crystal & symmetry & case & method & remark & result \\
\hline
RhSi & Pnma & Sc on Si's site, rich limits set by the pure elements or spontaneous vacancies, ignoring other compounds & optB86b-vdW on r2SCAN geometries & not checked against measurements & solution energy (Rh-rich, Sc from bulk Sc) -0.82 eV; solution energy (Si-rich, Sc from bulk Sc) 0.75 eV \\
TiC & Fm-3m & Be on C's site, rich limits set by the pure elements or spontaneous vacancies, ignoring other compounds & optB86b-vdW on r2SCAN geometries & not checked against measurements & solution energy (Ti-rich, Be from bulk Be) 1.95 eV; solution energy (C-rich, Be from bulk Be) 2.81 eV \\
tetragonal TiTaN2 (titanium tantalum nitride) & I41/amd & Fe_i center, alloy with an ordered atomic arrangement & r2SCAN meta-GGA & not checked against measurements & solution energy (against bulk Fe) 5.88 eV \\
orthorhombic TiSi (titanium silicide) & Pnma & Nb_Si center & PBEsol on r2SCAN geometries & not checked against measurements & solution energy (against bulk Nb and bulk Si) 3.40 eV \\
Ni2Si & Pnma & Mg on Ni's site, the lowest of the inequivalent sites & optB86b-vdW on r2SCAN geometries & not checked against measurements & solution energy (against bulk Mg and bulk Ni) 1.15 eV \\
TaN & P-62m & Cu on Ta's site, the lowest of the inequivalent sites & RPBE on r2SCAN geometries & not checked against measurements; may not be converged with the cell's size & solution energy (against bulk Cu and bulk Ta) 3.20 eV \\
ScAl & Pm-3m & Na on Sc's site, rich limits set by the pure elements or spontaneous vacancies, ignoring other compounds & r2SCAN meta-GGA & not checked against measurements & solution energy (Sc-rich, Na from bulk Na) 1.51 eV; solution energy (Al-rich, Na from bulk Na) 0.52 eV \\
an extra Mn atom in hydrogenated amorphous silicon nitride (SiN:H) with 20% H & - & charge +1, Fermi level at mid-gap, mean over cells' lowest sites & r2SCAN meta-GGA & not checked against measurements; the glass is a bond-switching model; charge or spin leaves the guest in some cells; the guest binds to a flaw of the glass in some cells & solution energy (against bulk Mn) 1.34 eV; solution energy (against a free Mn atom) -1.88 eV \\